{"formula": "Cu2HgSiSeS3", "sg": "Cm", "xc": "HSE06+SOC", "intrinsic carrier concentration n_i at T = 900 K [per cm³]": 9.2e+15}
{"formula": "CaLaCrMoO6", "sg": "Pc", "xc": "r2SCAN+U and HSE06", "static k value": 21.2}
{"formula": "Ca3Sc2Ge3O12", "sg": "Ia-3d", "xc": "DFT (r2SCAN)", "electronic dielectric constant": 3.54, "lattice contribution to the static dielectric constant": 7.90, "index of refraction (n)": 1.88, "optical birefringence": 0.000, "reflectance R (hν < E_g)": 0.094, "high-frequency polarizability α_∞ [Å³ per formula unit]": 26.8}
{"formula": "ScInO3", "sg": "R-3", "xc": "DFT (r2SCAN)", "electronic dielectric constant": 4.32, "lattice contribution to the static dielectric constant": 10.6, "index of refraction (n)": 2.08, "optical birefringence": 0.062, "reflectance R (hν < E_g)": 0.123, "high-frequency polarizability α_∞ [Å³ per formula unit]": 7.65}
{"formula": "BaSF", "sg": "C2/m", "xc": "DFT (r2SCAN)", "average linear thermal expansion coefficient at 100 K [10⁻⁶/K]": 12.4, "average linear thermal expansion coefficient at 200 K [10⁻⁶/K]": 16.7, "average linear thermal expansion coefficient at 300 K [10⁻⁶/K]": 17.8, "average linear thermal expansion coefficient at 400 K [10⁻⁶/K]": 18.3, "average linear thermal expansion coefficient at 500 K [10⁻⁶/K]": 18.5, "average linear thermal expansion coefficient at 700 K [10⁻⁶/K]": 18.7}
{"formula": "Cs3VO(CO3)(O2)2", "sg": "Cm", "xc": "DFT (r2SCAN)", "elastic constant C46 [GPa]": -1.0}
{"formula": "Ge5Te4S", "sg": "Imm2", "xc": "r2SCAN+SOC", "remark": "The undoped crystal's own electrons and holes change the coefficient by 10 μV/K or more up to 10¹⁹ per cm³ at 600 K and up to 10¹⁹ at 900 K, and the second set's often at heavier doping and lower temperature too. Those values hang on the gap, and on giving electrons and holes the same relaxation time. r2SCAN usually makes a gap too narrow. HSE06 gives these bands a gap of 0.47 eV", "intrinsic Seebeck coefficient along the c axis at 300 K [μV K⁻¹]": 263, "intrinsic Seebeck coefficient along the c axis at 600 K [μV K⁻¹]": 119, "intrinsic Seebeck coefficient along the c axis at 900 K [μV K⁻¹]": 41}
{"formula": "Sr2ZnTe2F2", "sg": "P-4m2", "case": "holes", "xc": "HSE06+SOC", "Seebeck coefficient (1e+18 cm⁻³ doping, 600 K) [μV K⁻¹]": 646, "Seebeck coefficient (1e+19 cm⁻³ doping, 600 K) [μV K⁻¹]": 449, "Seebeck coefficient (1e+20 cm⁻³ doping, 600 K) [μV K⁻¹]": 267, "Seebeck coefficient (1e+21 cm⁻³ doping, 600 K) [μV K⁻¹]": 135}